Calculated properties

1. Ag4Bi in C2/m: r2SCAN meta-GGA average of the 12 shortest interatomic distances from the Bi site 3.070 angstrom